| crystal | symmetry | theory | remark | bulk modulus [GPa] |
|---|---|---|---|---|
| Co<sub>2</sub>Ag<sub>3</sub>Al<sub>2</sub> | C2/m | EAM (force field) | doubtful: it relaxed to a cell whose proportions differ from the given one's by over 8% | 129 |